crystal	space group	method	remark	energy of formation [eV/atom]
CaCoAuSi2	I-4m2, no. 119	PBEsol	-	-0.5
Au2Cu	Cmcm	WC	doubtful: it includes the strain energy of another functional's geometry	0.0
WRh3	P63/mmc, no. 194	RPA@r²SCAN	-	-0.3
ZnTiF6	Fm-3m, no. 225	RPA@r²SCAN	doubtful: it includes the strain energy of another functional's geometry	-3.1
In2BSbAs2	Imm2	PBEsol	-	0.2
TaMo3Rh2Co2	Fmm2, no. 42	optB88-vdW	doubtful: it includes the strain energy of another functional's geometry	-0.1
Fe3Pt2PdNi2	Pmmm	r²SCAN-L	doubtful: it includes the strain energy of another functional's geometry	-0.1
B2Al4N3As3	P3m1, no. 156	PET-OMat-S (machine-learned potential)	-	-0.3
GaIn3AlN5	R3m, no. 160	HSE06	-	-0.3
SnZn2SeS2	C2/m, no. 12	PET-OMat-S (machine-learned potential)	-	-0.4
Mg3Zn5S6Te2	P3m1, no. 156	PET-OMAD-S (machine-learned potential)	-	-0.9
Zr3TaNb8	R3m, no. 160	SevenNet-0 (machine-learned potential)	-	0.2
Zr2MnRh	Cmmm, no. 65	AM05	doubtful: it includes the strain energy of another functional's geometry	-0.5
GeCoSi	Pnma, no. 62	r²SCAN	-	0.0
Ba6AlPbSb	P-6, no. 174	r²SCAN	-	-0.7
C13H10N4O5	C2, no. 5	HSE06+D3(BJ)	doubtful: it includes the strain energy of another functional's geometry	-0.1